At the SCAN level, Ba3Nb2HfO9 in P-3m1 shows an average DOS within approximately ±0.4 eV of the Fermi level of 0.244 states/eV per atom.
According to DD-RSH-CAM, C₇H₉NO₂S in P1, no. 1 has a calculated direct gap E_g,dir of 7.234 eV.
According to DFT (r2SCAN), Cl₅STl₂V in I4mm, no. 107 ((001) plane strained biaxially by +3%, remaining dimensions unchanged) has a total energy per atom referenced to zero strain of 5.012 meV/atom and an avg. in-plane stress (+ = tension) of 1.147 GPa.
At the PET-OMat-S (machine-learned potential) level, Ag₂Cu₃NiSn₂ in Pm, no. 6 shows a lowest zone-center optical phonon frequency (negative if imaginary) of 64.72 cm^-1.